Computed values

Q: What does PET-OMat-S (machine-learned potential) give for the neutral Ca self-interstitial (Ca_i) in SrCa6Pb in P4/mmm, No. 123 (32-atom cell, chemical potentials of the pure elements)?
A: The ΔE_f is 1.36 eV.